Within rev-vdW-DF2, Mo6SbS8 in R-3 ((0001)-plane biaxial strain: +1.5%) is found to have a density of states N(E) averaged over approximately EF ± 0.4 eV of 0.431 states/eV per atom. Within r2SCAN+rVV10, Al7Au3Lu in R-3c is found to have a density of states N(E) averaged over approximately EF ± 0.4 eV of 0.178 states/eV per atom. WNb2TaO8 in Cmm2 was studied in RPBE, where its density of states N(E) averaged over approximately EF ± 0.4 eV equals 0.405 states/eV per atom. Within DFT (LDA), Hf6AlSiC4 in P-6m2 is found to have a density of states N(E) averaged over approximately EF ± 0.4 eV of 0.257 states/eV per atom. Within optB88-vdW, Cu2STe in Cm (on the lattice of Mn2STe) is found to have a density of states N(E) averaged over approximately EF ± 0.4 eV of 0.885 states/eV per atom. Within DFT-PBEsol, ordered NiSi0.25Ge0.75 in Pmn21 is found to have a density of states N(E) averaged over approximately EF ± 0.4 eV of 0.285 states/eV per atom. Pt6MnSi in P4/mmm was studied in DFT-PBEsol (remark: not the ground state), where its density of states N(E) averaged over approximately EF ± 0.4 eV equals 0.674 states/eV per atom. Within DFT-PBE, Ni3Pt5Ge2Si6 in Pm (+2.4% uniaxial deformation along [100], cell otherwise fixed) is found to have a density of states N(E) averaged over approximately EF ± 0.4 eV of 0.285 states/eV per atom, a strain energy of 5.733 meV/atom and a uniaxial stress (tension positive) of 5.220 GPa. Within GFN1-xTB (tight binding), WMo2VS8 in Pmm2 (-2.25% biaxial strain in the (100) plane) is found to have a density of states N(E) averaged over approximately EF ± 0.4 eV of 0.432 states/eV per atom, a strain energy of 6.793 meV/atom and an average in-plane stress (tensile positive) of -3.086 GPa. NiNb2Ti5Si8 in Pm ((001)-plane biaxial strain: +1%) was studied in DFT-r2SCAN, where its density of states N(E) averaged over approximately EF ± 0.4 eV equals 0.460 states/eV per atom, its strain energy equals 2.091 meV/atom and its average in-plane stress (tensile positive) equals 2.418 GPa. Tl5Te3 in I4/mcm ((100)-plane biaxial strain: -2%) was studied in rev-vdW-DF2, where its density of states N(E) averaged over approximately EF ± 0.4 eV equals 0.295 states/eV per atom. Within DFT-PBEsol, ordered Hf0.25Zr0.75Si in Pmmn (fixed HfTi3Si4 cell) is found to have a density of states N(E) averaged over approximately EF ± 0.4 eV of 0.433 states/eV per atom. Within LAK, NbW3GeSi7 in Cm is found to have a density of states N(E) averaged over approximately EF ± 0.4 eV of 0.202 states/eV per atom. Pt2MoSi3 in Pmc21 (uniaxial strain ∥ [100]: +2%) was studied in LAK, where its density of states N(E) averaged over approximately EF ± 0.4 eV equals 0.188 states/eV per atom. Within DFT-PBE, Ru3O8 in Cmmm is found to have a density of states N(E) averaged over approximately EF ± 0.4 eV of 0.545 states/eV per atom. W2SnMoSe4Te4 in Cm (+2% biaxial strain in the (100) plane) was studied in rev-vdW-DF2, where its density of states N(E) averaged over approximately EF ± 0.4 eV equals 0.257 states/eV per atom, its strain energy equals 7.793 meV/atom and its average in-plane stress (tensile positive) equals 2.505 GPa.